Calculations on low-density amorphous InGaZnO4 (mass density 4.75 g/cm³) containing an O_i defect (at a site where it rests at charge 0 as a peroxide ion, with O bonded to Zn at 2.01 Å, In at 2.25 Å, and O bonded to Ga at 1.90 Å, In at 2.27 Å, Fermi level at the conduction band minimum, against ½O2) with r2SCAN (remark: a learned potential made the glass; not checked against measurements, and a related check on crystals missed; a single hole may be bound too weakly; one site in one model; includes a lasting rearrangement of the glass; a lower form of another sort isn't counted) yield a defect formation energy E^f[X^q] for q = -1 of -0.10 eV.

With r²SCAN+rVV10, we obtain for Zr(NEt2)4 adsorbed on α-cristobalite SiO2(101) with 4.9 single silanols per nm² (coverage 0.61 per nm², intact) (remark: this method missed its lab check; at best metastable, as a reacted form is lower in r2SCAN+rVV10) a binding energy to the surface (negative if bound) of -1.22 eV.

Calculations on Mo(110) + 0.5 ML O (2×1, 3-fold hollow) + 14.3 F(ads) per nm² (1.12 nm² cell) with r²SCAN+rVV10 (remark: a rebuilt layer, which a real surface needn't reach) yield a number of broken back bonds per cell of 24.

Calculations on the etch step (*Si)SiHCl2 → *SiCl + SiHCl(g) (SiHCl leaving) on Si(111):H (1 H per top Si) (1.15 nm² cell) with rev-vdW-DF2//r²SCAN+rVV10 (remark: r2SCAN+rVV10 missed its lab check on desorption) yield a reaction energy to separated products of 2.29 eV.

Calculations on a single W adatom on a pseudomorphic W monolayer on Ru(0001) with r²SCAN+rVV10 (remark: not checked against measurements; the added element's arrangement is assumed) yield a lowest hopping diffusion barrier of 0.249 eV.